Computed values

Task: estimate the r²SCAN+rVV10 result for C12H14ClN5O4 (P-1).
Answer: electron DOS effective mass 7.6 m₀, N_c at 300 K 5.2e+20 cm⁻³, ΔE to next CB 0.06 eV, m_h* 26 m₀, m_dh* 11 m₀ and N_V (300 K) 8.8e+20 cm⁻³

Task: estimate the r2SCAN meta-GGA result for Fe2CuGa (P4/mmm).
Answer: unscreened free-electron (Drude) plasma energy 6.06 eV, smallest eigenvalue of the unscreened plasma frequency tensor 5.86 eV, lowest bulk plasmon energy 17.05 eV, plasmonic figure of merit −ε′/ε″ at 633 nm 0.25, solar absorptance of an opaque sample 37 % and visible transmittance T_vis at a film thickness of 10 nm 26 %

Q: What does r2SCAN meta-GGA give for LaTa₄Ge₂ (Cmmm)?
A: The electric field gradient (EFG) V_zz at lanthanum nuclei is -6.70 ×10²¹ V/m², the EFG asymmetry parameter η at the La site is 0.39, the La quadrupolar coupling magnitude is 33.4 MHz, the frequency of the uppermost La NQR line is 7.05 MHz, the electric field gradient (EFG) V_zz at germanium nuclei is 8.66 ×10²¹ V/m² and the EFG asymmetry parameter η at the Ge site is 0.17.

Task: estimate the r2SCAN meta-GGA result for Ca3Pd4P4 (Pmmm).
Answer: V/N 18.2 Å³/atom

Q: What does r2SCAN meta-GGA give for ZrAu₆Zn (C2/m)?
A: The imaginary part of the interband dielectric function at 3 eV is 16 and the imaginary part of the interband dielectric function at 5 eV is 7.2.

Q: What does r²SCAN+rVV10 give for CaMg(HAsO4)2·2H2O (P-1)?
A: The effective mass of electrons is 0.50 m₀.

Task: estimate the r2SCAN meta-GGA result for Na₃Bi₂MnS₆ (C2/m).
Answer: enthalpy of formation -0.92 eV per atom

Task: estimate the r²SCAN+rVV10 result for Bi₅Nb₃O₁₅ (Pnc2).
Answer: m_dh* 6.2 m₀, N_V (300 K) 3.9e+20 cm⁻³ and valence-band separation E_v1 − E_v2 0.00 eV

Task: estimate the r2SCAN meta-GGA result for Cu₄MnS₅ (I4̄).
Answer: compression modulus 80 GPa

Q: What does r2SCAN meta-GGA give for Cu₂MgSe₂ (Pnnm)?
A: The pressure derivative of the band gap is 60.9 meV/GPa, the calculated ∂E_g/∂(ln V) is -4.63 eV, the calculated direct band gap deformation potential ∂E_g,dir/∂ln V is -4.63 eV and the hydrostatic bulk modulus is 76.1 GPa.

Task: estimate the r2SCAN meta-GGA result for Sc₄Rh₂PdAg (R3̄m).
Answer: electric field gradient (EFG) V_zz at silver nuclei -0.67 ×10²¹ V/m² and EFG asymmetry parameter η at the Ag site 0.00

Task: estimate the r²SCAN+rVV10 result for C₃H₆ClN₃ (P2₁/c).
Answer: valence-band separation E_v1 − E_v2 0.00 eV

Q: What does r²SCAN+U give for TiTaVO₆ (P4₂nm)?
A: The elastic tensor component C11 is 302 GPa, the elastic tensor component C12 is 204 GPa, the elastic tensor component C13 is 163 GPa, the elastic tensor component C33 is 446 GPa, the elastic tensor component C44 is 70.6 GPa and the elastic tensor component C66 is 214 GPa.

Q: What does r²SCAN+rVV10 give for C₁₁H₂₁NO₄ (P2₁)?
A: The nearest-neighbour bond length d(H–O) is 0.98 Å, the nearest-neighbour bond length d(C–H) is 1.09 Å, the nearest-neighbour bond length d(C–O) is 1.23 Å and the nearest-neighbour bond length d(C–N) is 1.36 Å.

Q: What does r2SCAN meta-GGA give for VCo2Zn (P4/mmm)?
A: The compression modulus is 177 GPa.

Task: estimate the r2SCAN meta-GGA result for Ca₂HfNbAs₄ (P2/m).
Answer: Nb quadrupolar coupling magnitude 33.2 MHz and frequency of the uppermost Nb NQR line 5.31 MHz